The (11-20) surface of CuTiGe [P63mc] (6.1 Å film) was studied in r2SCAN+SOC, where its DOS near EF (about ±0.2 eV) equals 0.738 states/eV per atom.
TaNb2 [Cmmm] was studied in SCAN+rVV10, where its DOS near EF (about ±0.2 eV) equals 1.429 states/eV per atom.
the (100) V2Sn surface [I4/mmm] (slab thickness = 8.1 Å) was studied in DFT (LDA), where its DOS near EF (about ±0.2 eV) equals 0.914 states/eV per atom.
the (10-10) CaScSe2 surface [R-3m] (slab thickness = 4.5 Å) was studied in r2SCAN+SOC, where its DOS near EF (about ±0.2 eV) equals 0.643 states/eV per atom.